Within HSE06, LaAgMo2O8 [I-4] is found to have a calculated band gap of 4.0 eV.
Within HSE06+D3(BJ), PSI [C2/m, No. 12] is found to have a calculated band gap of 1.4 eV.
AgCuAl2Te4 [I-4, No. 82] was studied in HSE06, where its calculated smallest direct gap equals 2.055 eV.
HfPd2Al [P4/mmm, No. 123] was studied in HSE06 (remark: doubtful: it includes the strain energy of another functional's geometry), where its formation energy equals -0.9 eV per atom.